Within r2SCAN, a Ga atom (neighbours O at 1.91, 1.96 and 1.96 Å; H at 1.67 Å; nearest metal Ga at 2.64 Å; 1.67 Å from the defect) at an O vacancy with one H 2.2 Å away (charge 0; as H on metal; the missing O was bonded to 3 Ga; the metals nearest to the vacant site are Ga at 1.6 Å, Ga at 1.7 Å, Ga at 2.4 Å, Ga at 3.7 Å and Ga at 3.7 Å) in a-In–Ga–Zn–O with cation ratio In:Ga:Zn = 1:4:1 (remark: a learned potential made the glass; this form is never the stable one in HSE06) is found to have a s-channel spin population in the atom's projector augmented-wave sphere of -0.006 electrons, a p component of the local spin magnetization in the PAW sphere of 0.077 electrons and a d component of the site-projected spin magnetisation (PAW sphere) of 0.024 electrons.